First-principles data

crystal  case  method  remark  infrared band strength per cell for out-of-plane polarisation [km/mol]
α-cristobalite SiO$_2$(101) with a single-silanol density of 4.9 nm⁻²  band of the La-O stretch of OH bonded to La (one mode per cell) at the reacting site after the step La-O-H* + HfCl4 → La-O-HfCl3* + HCl (earlier: LaCp3 binds at O-H and loses Cp as CpH, then H2O replaces the grafted group's Cp with OH, releasing CpH (twice)), 1.6 nm² supercell  r²SCAN+rVV10  not checked against measurements; the product may have lower forms; less sure, as it couples to atoms that were held  46